First-principles data

BAl2As2Sb (Pm) by r²SCAN => direction-averaged hole mass mh (harmonic mean) 0.233 mₑ
β-BaHfP2O8 by v2-sregTM (remark: doubtful) => direction-averaged hole mass mh (harmonic mean) 2.713 mₑ